* β-Si₃N₄(0001) (NH₂: 6.0 nm⁻², NH: 6.0 nm⁻²), band of the N-H stretch of hydrogen-bonded NH2 bonded to Si (the lower in wavenumber of 2 such; one mode per cell) at the reacting site after the step N-HfCl(NH2)2* + NH3 → N-Hf(NH2)3* + HCl (earlier: HfCl4 binds at N-H and loses Cl as HCl, then NH3 replaces the grafted group's Cl with NH2, releasing HCl (twice)), 1.5 nm² cell: r2SCAN+rVV10 (remark: such values missed their lab check in r2SCAN+rVV10; the product may have lower forms; rough for a hydrogen-bonded group) Morse estimate of the anharmonic vibrational wave number 3017 cm-1
* surface obtained by adding 13.5 F atoms per nm² to pristine Si(100) with tilted dimers in p(2×2) order, one impact of a neutral 15 eV Ar atom, incident along the normal, on a line that passes 0.72 Å from F 1.0 Å above the top and 1.81 Å from Si 0.2 Å below the top, slab at 0 K: RPBE molecular dynamics (remark: not checked against measurements; one trajectory, not a mean) max. Ar depth relative to the highest host atom (positive below, negative above) -1.25 angstrom, maximum recoil energy of any slab atom 4.52 eV
* amorphous-phase Ta₂O₅, reaction Ta-O + H2S → Ta-SH + H-O of one molecule with one Ta-O bond, at one 2.02 Å bond picked as typical, with the attacked Ta bonded to 6 O, and the leaving O to 2 Ta at an angle of 167° to the bond: r2SCAN+rVV10 (remark: not checked against measurements; a learned potential made the glass; other bonds change too; the search is unsure in glasses with a metal) pre-reactive complex energy relative to the separated reactants (free molecule and empty glass) 0.94 eV
* magnesium zinc oxide MgZnO₂ (Pmc2₁), Sn at the Mg position, an ordered alloy: r2SCAN with HSE06 band edges (remark: an unsure finite-size correction; a charge may not be stable; such peaks were too low in GaN) luminescence band maximum for radiative capture of a hole by the defect with charge +1 2.00 eV